1. Bi2InGaO6 [P-6m2]: r²SCAN electron effective mass 0.40 m₀
2. lead bismuth selenide (PbBi2Se4), nanosheet: r²SCAN electron effective mass 0.13 m₀
3. Cd3Hg3Be5ZnS12 [P31m], -4.5% biaxial strain in the (0001) plane: GGA-PBE electron effective mass 0.13 m₀
4. Ge1 N8 Pb1 Si4 [R3m, #160]: TPSS electron effective mass 0.32 m₀